Computed values

HSE06 predicts that boron on the aluminum site paired with scandium on the aluminum site in wurtzite AlN (charge -1, spin 1/2, about C1 symmetry, nucleus: Al with 4 N at 1.90 to 1.94 Å, 2.84 Å from the atom with the most spin) has an e²qQ/h of ²⁷Al of -2.03 MHz, a quadrupole asymmetry parameter of 0.48, a Voronoi atomic spin population ρ of 0.121 electrons, an integrated s spin density inside the atomic PAW sphere of 0.003 electrons, a local p-channel spin population (PAW-sphere projection) of 0.015 electrons and a d-orbital spin population in the atom's PAW sphere of 0.012 electrons.